Simulation summary

RhCl(PF3)2 on Rh(111) with 5.7 preadsorbed NH per nm², 1.57 nm² surface supercell | rev-vdW-DF2 | Bader charge on the adsorbate (net): -0.58 e | change in surface work function after adsorption: 0.80 eV | harmonic ν_max of the adsorbate: 814 cm-1
a-InGaZnO (In:Ga:Zn = 1:3:2) with one O atom replaced by F, EF − E_CBM = 0, vs. ½F2 and ½O2 | HISS (remark: a learned potential made the glass; not checked against measurements; some of its traps are shallow in r2SCAN, and may ionise in a larger cell) | σ of the defect formation energy E^f over all sampled sites for q = -1: 0.48 eV
clean (-111)-oriented slab of monoclinic ZrO2, reaction Zr(CF3COO)* + CF3COOH(g) → Zr(CF3COO)2* + H* (on O) at a top Zr atom (originally bonded to 6 O), surface unit cell of 1.33 nm² | HSE06-D3(BJ)//r²SCAN+rVV10 (remark: not checked against measurements; a state may be metastable) | reaction energy of the ligand's uptake: -2.04 eV
an isolated pair of neutral Rb and Re atoms, lowest electronic state found, spin-unrestricted | scalar-relativistic r²SCAN | expectation value of S² at a separation of 0.8 Å: 0.00 | expectation value of S² at a separation of 0.9 Å: 0.00 | expectation value of S² at a separation of 1 Å: 2.01 | expectation value of S² at a separation of 1.1 Å: 2.01 | expectation value of S² at a separation of 1.2 Å: 2.01 | expectation value of S² at a separation of 1.3 Å: 2.01
H/Si(001)-(2×1) with rebonded SB-type steps, reaction Ge2H6(g) + H* → GeH3* + GeH4(g) (exchange with a surface group; the molecule's Ge atom gives one of its own H atoms to the leaving group, and takes the surface's) at a surface Si atom that is rebonded to a step, surface cell area 4.73 nm² | r²SCAN+rVV10 | zero-point correction to E_ads before reaction: 0.01 eV | zero-point energy correction to the reaction energy from the separated reactants to the separated products: -0.02 eV
a-InGaO (In:Ga = 1:2), Ga atom (bonded to 6 O at 1.88 to 2.32 Å), sample 2, generated by quenching, no defect introduced | r2SCAN (remark: such values missed their lab check; a learned potential made the glass) | C_Q(⁷¹Ga): 26.2 MHz | asymmetry parameter η of the electric field gradient tensor: 0.77
β-silicon nitride, silicon vacancies, q = -4, w/o free-carrier scattering, directional avg. | r²SCAN + T-matrix and Boltzmann transport (remark: this method missed its lab check on dopants that give free carriers; the defect's scattering is probably a little low; this method makes the pure crystal's conductivity far too high; a lower structure may have been missed; this charge state may not be the stable one) | κ_lat(300 K) at a defect concentration of 1×10¹⁷ cm⁻³: 204 W m-1 K-1 | κph (T = 300 K, n_def = 1 × 10¹⁸ cm⁻³): 199 W m-1 K-1 | kL (300 K, defect conc. 1e19 cm⁻³): 164 W m-1 K-1 | kph (300 K, defect conc. 1e20 cm⁻³): 84.0 W m-1 K-1 | κ_lat(300 K) at a defect concentration of 1×10²¹ cm⁻³: 31.6 W m-1 K-1
dipolar dissociation (DD) channel e⁻ + HfFCl → Cl⁻ + [HfF]⁺ + e⁻ (gas phase) | PBE0-D3(BJ)//ωB97X-D3(BJ) (remark: not checked against measurements) | minimum energy thermochemically required for the reaction at 0 K: 8.64 eV
Si0.5Ge0.5(100) surface with OH on the Si atom and H on the Ge atom of every dimer, on alternating sides of the dimer row, etch step (*Ge)2(*GeH)Si(OH) + HF(g) → (*Ge)2(*GeH)SiF + H2O(g) (HF replacing OH), Si site with initial bond lengths Si-O 1.66 Å and Si-Ge 2.39, 2.39, 2.46 Å, breaking the 1.66 Å bond, 1.22 nm² cell | HSE06-D3(BJ)//r²SCAN+rVV10 (remark: not checked against measurements; one random arrangement of the alloy) | energy change on adsorption of the intact reactant (negative if bound): -0.63 eV | ΔE_rxn with reactants and products at infinite separation: -0.36 eV | ΔE_rxn from isolated reactants to adsorbed products (before desorption): -0.78 eV | E_des of the gaseous product: 0.42 eV
gaseous MoO2Cl2(NMe3), name: dichlorodioxo(trimethylamine)molybdenum | ωB97M-V without VV10//ωB97X-D3(BJ) | permanent dipole moment: 5.92 D
the aqueous cleavage of the Si-O bond of Si-OH at a corner of the cage Si4O6, whose other corners bear H (a cluster model of SiO2) by HF2⁻, 3 further explicit waters, etchant at 1 mol/L, associative path | PBE0-D3(BJ)/SMD//B3LYP-D4 (remark: this method missed its lab check) | free energy of the pre-reaction complex with respect to the isolated reactants at 25 °C: 13.3 kJ mol⁻¹ | first transition-state free energy with respect to infinitely separated reactants (silicon–fluorine bond formation and hydrogen transfer, 25 °C): 39.5 kJ mol⁻¹ | relative free energy ΔG of the adduct IM1 at 25 °C (separated reactants taken as zero): 8.3 kJ mol⁻¹ | ΔG_TS2 (Si-O bond forming + H transfer, T = 25 °C, relative to the free reactants): 29.5 kJ mol⁻¹ | ΔG of the second intermediate vs. separated reactants (adduct, 25 °C): 13.5 kJ mol⁻¹ | TS3 free energy vs. free reactants (H transfer with Si-O bond rupture, 25 °C): 29.7 kJ mol⁻¹
aqueous conversion of [In(C2H4NO2)(H2O)4]²⁺ (octahedral, singlet, ligand bound by 1 amine N and 1 carboxyl O) to [In(C2H4NO2)(H2O)5]²⁺ (capped trigonal prismatic, singlet, ligand bound by 1 amine N and 1 carboxyl O), balanced by liquid water; ligand, in any protonation state: glycinate | LC-ωPBE-D3(BJ)/SMD//B3LYP-D4 with no outer waters (remark: not checked against measurements) | change in standard Gibbs free energy at 25 °C: 24.0 kJ mol⁻¹
diamond-cubic germanium, defect pair of a substitutional Al dopant and a substitutional N dopant, at the measured lattice, charge -2, atom: N with 1 Al at 1.87 Å and 2 Ge at 1.91 to 1.92 Å, part of the defect | r2SCAN | net Bader charge on N in the ground state: -1.67 e
In-Ga-Zn oxide (amorphous, 2:1:1 metal atomic ratio), In atom (bonded to 6 O; 3.15 Å from the defect) at interstitial H (charge +1; as a hydroxyl; nearest metals Ga at 2.4 Å, In at 2.5 Å, Zn at 2.6 Å, In at 2.6 Å and Zn at 3.0 Å) | HSE06 on r²SCAN geometries (remark: such values missed their lab check, which had only other elements; a learned potential made the glass) | quadrupole coupling constant C_Q of ¹¹⁵In: 174 MHz
bare Ru(0001), tetrakis(tert-butoxo)hafnium adsorbed on a full inhibitor layer of pyridine (bound by pyridine → pyridine*; 2.5 per nm²), less one molecule per cell,, 1.57 nm² cell | transition-state theory on rev-vdW-DF2//r²SCAN+rVV10 (remark: not checked against measurements; with estimated vibrations) | 150 °C rate constant for desorption as the intact molecule, as log10(k/s⁻¹): 12.4
Cr interstitial impurity inside a free-standing trigonal-prismatic (2H) WS2 monolayer | HSE06 (remark: the same atoms are lower as another defect; may be a broken-symmetry spin state; such sites, shapes and spins missed their lab check) | total magnetic moment (spin only) in charge state +1: 1 Bohr magnetons | total magnetic moment (spin only) in charge state 0: 0.0 Bohr magnetons | total magnetic moment (spin only) in charge state -1: 1 Bohr magnetons